## missing In atom with H added, near the boundary of amorphous HfO$_{2}$ on amorphous In$_{2}$O$_{3}$, 3.0 Å into the amorphous In2O3 from interface 1
HSE06 results
remark: one site in one model; a metastable level; the glass itself may hold the carrier; includes a wider rearrangement of the stack; this method missed its lab check
transition level above valence band of amorphous In2O3 (+1/0): 0.55 eV
transition level above valence band of amorphous In2O3 (0/-1): 0.93 eV